Ba$_{3}$O$_{9}$Ti$_{2}$Zr (Cmm2, orthorhombic) was studied in rVV10, where its energy of formation equals -3.41 eV/atom.

Within SCAN, ZrSi2-type Ge$_{2}$Ti (remark: doubtful: it includes the strain energy of another functional's geometry) is found to have an energy of formation of -0.47 eV/atom.